Simulation summary

Task: estimate the HSE06 result for the germanium–nitrogen complex (Ge_{Al}–N_{i}) in wurtzite AlN (#186) (charge -1, spin 1/2, about Cs symmetry, nucleus: Al with 4 N at 1.87 to 1.89 Å, 4.94 Å from the atom with the most spin, mean of 2 alike) (remark: this charge is never the stable one; the isotropic part lacks core polarization).
Answer: isotropic ²⁷Al hyperfine coupling a 15.0 MHz and axial ²⁷Al hyperfine coupling b (A∥ = a + 2b) 0.80 MHz

Q: What does r2SCAN on HSE06 geometries give for Cl on O's site next to Hf on Al's site in α-Al2O3 (R-3c) (charge +1, spin 1/2, about C1 symmetry, nucleus: Al with 6 O at 1.81 to 1.99 Å, 3.19 Å from the atom with the most spin) (remark: the isotropic part lacks core polarization)?
A: The isotropic ²⁷Al hyperfine coupling a is 13.9 MHz and the axial ²⁷Al hyperfine coupling b (A∥ = a + 2b) is 0.75 MHz.